Simulation summary

compound & case & functional & mean linear thermal expansion from 300 K to 800 K in dynamics under a universal potential [10⁻⁶/K] \\
\hline
Cu3Ti-type Cu3Sn & temperature: 800 & PET-MAD, by classical dynamics & 24.1 \\